DFT results

According to rev-vdW-DF2, an ordered monolayer of the phosphonic acid C18H39O3P (R-PO(OH)2 → RPO3H* + H*, R = octadecyl, H* on a surface anion) on clean monoclinic HfO₂(1̄11) (2.29 molecules per square nanometre, with 1 in the computational cell) (remark: this kind of calculation missed its lab check; such tilts were far too large; protons moved, so the layer isn't quite the equation's product) has an inclination of the molecular tails to the surface normal of 67 deg.
At the rev-vdW-DF2 level, an ordered monolayer of the alkyne C8H6 (R-C≡CH → RCC* + ½ H2, R = phenyl) on pristine (110) facet of W (3.54 molecules per square nanometre, with 1 in the computational cell) (remark: this kind of calculation missed its lab check; such tilts were far too large) shows an inclination of the molecular tails to the surface normal of 31 deg.
According to rev-vdW-DF2, an ordered monolayer of the carboxylic acid C19H38O2 (R-COOH → RCOO* + ½ H2, R = octadecyl) on pristine (111) facet of Ag (4.63 molecules per square nanometre, with 1 in the computational cell) (remark: this kind of calculation missed its lab check; such tilts were far too large) has an inclination of the molecular tails to the surface normal of 37 deg.
According to rev-vdW-DF2, an ordered monolayer of the carboxylic acid C19H38O2 (R-COOH → RCOO* + H*, R = octadecyl, H* on a surface anion) on clean monoclinic WO₃(001) (1.84 molecules per square nanometre, with 1 in the computational cell) (remark: this kind of calculation missed its lab check; such tilts were far too large; protons moved, so the layer isn't quite the equation's product) has an inclination of the molecular tails to the surface normal of 71 deg.
At the rev-vdW-DF2 level, an ordered monolayer of the carboxylic acid C7HF5O2 (R-COOH → RCOO* + ½ H2, R = pentafluorophenyl) on bare Cu(111) (2.6 molecules per nm², 1 per cell) (remark: this kind of calculation missed its lab check; such tilts were far too large) shows an inclination of the molecular tails to the surface normal of 43 deg.
At the rev-vdW-DF2 level, an ordered monolayer of the amine C10H6F17N (R-NH2 → RNH2*, R = 1H,1H,2H,2H-perfluorodecyl) on clean Cu₂O(111) (1.61 molecules per square nanometre, with 1 in the computational cell) (remark: this kind of calculation missed its lab check; such tilts were far too large; a non-stoichiometric surface may be more stable; includes a rearrangement of the surface; the reference surface relaxed to a lower form) shows an inclination of the molecular tails to the surface normal of 71 deg.
According to rev-vdW-DF2, an ordered monolayer of the phosphonic acid C4H11O3P (R-PO(OH)2 → RPO3* + H2, R = butyl) on pristine (0001) facet of Co (3.81 molecules per square nanometre, with 1 in the computational cell) (remark: this kind of calculation missed its lab check; such tilts were far too large) has an inclination of the molecular tails to the surface normal of 50 deg.
According to rev-vdW-DF2, an ordered monolayer of the phosphonic acid C12H24F3O3P (R-PO(OH)2 → RPO3H* + ½ H2, R = 12,12,12-trifluorododecyl) on bare Mo(110) (4.77 molecules per nm², 1 per cell) (remark: this kind of calculation missed its lab check; such tilts were far too large) has an inclination of the molecular tails to the surface normal of 33 deg.
According to rev-vdW-DF2, an ordered monolayer of the alkyne C10H18 (R-C≡CH → RCC* + ½ H2, R = octyl) on clean TiN(100) (3.74 molecules per square nanometre, with 1 in the computational cell) (remark: this kind of calculation missed its lab check; such tilts were far too large) has an inclination of the molecular tails to the surface normal of 50 deg.
According to rev-vdW-DF2, an ordered monolayer of the carboxylic acid C13H26O2 (R-COOH → RCOO* + H*, R = dodecyl, H* on a surface anion) on clean monoclinic ZrO₂(1̄11) (2.25 molecules per square nanometre, with 1 in the computational cell) (remark: this kind of calculation missed its lab check; such tilts were far too large) has an inclination of the molecular tails to the surface normal of 68 deg.
According to rev-vdW-DF2, an ordered monolayer of the thiol C12H26S (R-SH → RS* + H*, R = dodecyl, H* on a surface anion) on bare AlN(10-10) (3.24 molecules per nm², 1 per cell) (remark: this kind of calculation missed its lab check; such tilts were far too large) has an inclination of the molecular tails to the surface normal of 52 deg.
At the rev-vdW-DF2 level, an ordered monolayer of the silanetriol C11H26O3Si (O-H* + R-Si(OH)3 → O-Si(OH)2R* + H2O, R = undecyl) on β-Si3N4(0001) with 6.0 OH and 6.0 NH per nm² (2 molecules per nm², 1 per cell) (remark: this kind of calculation missed its lab check; such tilts were far too large; the silanes aren't cross-linked) shows an inclination of the molecular tails to the surface normal of 69 deg.
According to rev-vdW-DF2, an ordered monolayer of the phosphonic acid C10H6F17O3P (R-PO(OH)2 → RPO3* + H2, R = 1H,1H,2H,2H-perfluorodecyl) on pristine (0001) facet of Ru (2.27 molecules per square nanometre, with 1 in the computational cell) (remark: this kind of calculation missed its lab check; such tilts were far too large) has an inclination of the molecular tails to the surface normal of 56 deg.
At the rev-vdW-DF2 level, an ordered monolayer of the thiol C10H5F17S (R-SH → RS* + ½ H2, R = 1H,1H,2H,2H-perfluorodecyl) on pristine (111) facet of Au (3.43 molecules per square nanometre, with 1 in the computational cell) (remark: this kind of calculation missed its lab check; without the metal adatoms that real thiolates bind; such tilts were far too large; without the herringbone reconstruction) shows an inclination of the molecular tails to the surface normal of 33 deg.
At the rev-vdW-DF2 level, an ordered monolayer of the silanetriol C11H24O3Si (O-H* + R-Si(OH)3 → O-Si(OH)2R* + H2O, R = undec-10-enyl) on OH-terminated α-cristobalite SiO₂(101) (single silanols, 4.9 nm⁻²) (2.45 molecules per square nanometre, with 1 in the computational cell) (remark: this kind of calculation missed its lab check; such tilts were far too large; the silanes aren't cross-linked) shows an inclination of the molecular tails to the surface normal of 62 deg.
According to rev-vdW-DF2, an ordered monolayer of the silanetriol C18H40O3Si (O-H* + R-Si(OH)3 → O-Si(OH)2R* + H2O, R = octadecyl) on OH-covered (0001) face of α-Al₂O₃ bearing 15.3 bridging OH groups per square nanometre (5.11 molecules per square nanometre, with 1 in the computational cell) (remark: this kind of calculation missed its lab check; such tilts were far too large; the silanes aren't cross-linked) has an inclination of the molecular tails to the surface normal of 29 deg.